the MoHfN2 (11-20) surface in P-6m2 (8.8 Å thick film) was studied in r²SCAN, where its surface energy per unit area equals 2.34 J/m².
the Hg2Cd2MgS5 (100) surface in Imm2 (4.1 Å thick film) was studied in r²SCAN, where its surface energy per unit area equals 0.34 J/m².
Within SOGGA, the (111) surface plane of Pt3O4 (platinum(II,IV) oxide) in Pm-3n (4.8 Å thick film) is found to have a surface energy per unit area of 1.80 J/m².
the Cr8N (100) surface in P42/mnm (16.5 Å thick film) was studied in LDA (remark: doubtful: it includes the strain energy of another functional's geometry), where its surface energy per unit area equals 3.32 J/m².
Within PBEsol, the (001) surface of IrBiSe in P21/c (9.5 Å film) is found to have a surface energy per unit area of 0.73 J/m².
Within LDA, the MoW6 (100) surface in Fmmm (7.9 Å thick film) (remark: doubtful: it includes the strain energy of another functional's geometry) is found to have a surface energy per unit area of 4.22 J/m².
the Rb4FrH5 (100) surface in Immm (6.4 Å thick film) was studied in PET-MAD-S 1.6 (machine-learned potential), where its surface energy per unit area equals 0.28 J/m².
the AlFe4VSi2 (11-20) surface in R-3m (5.9 Å thick film) was studied in r²SCAN, where its surface energy per unit area equals 2.89 J/m².